Calculated properties

In2Al2PNSb2 [P-4m2], 2:2 superlattice; r²SCAN; density: 4.971 g/cm³; mean distance to the nearest neighbour: 2.414 Å; lattice constant a: 4.071 Å; lattice constant c: 23.07 Å; mean distance from P to its 4 nearest neighbours: 2.479 Å; mean distance from N to its 4 nearest neighbours: 2.220 Å
ZnCdTaN3 [Cm], 1:1 superlattice; r²SCAN; density: 7.902 g/cm³; mean distance to the nearest neighbour: 1.996 Å; lattice constant a: 5.921 Å; lattice constant b: 10.15 Å; lattice constant c: 5.607 Å; β of the conventional cell: 90.23 °